Computed values

## TiSi2 (Fddd), free-standing 0.87 nm thick (111) film, with a the shortest axis and c the longest, 14 atomic layers, both faces Si-terminated and cut 0.28 Å above the next Si layer, with 4.4 Cl atoms/nm² adsorbed in an ordered layer on the top face, 300 K, current along [10-1]
PBEsol on rescaled r2SCAN geometries results
remark: not checked against measurements; for the clean film: partly reconstructed from the ideal cut
fraction of the adsorbate-free film's ballistic conductance along the same lattice direction: 0.886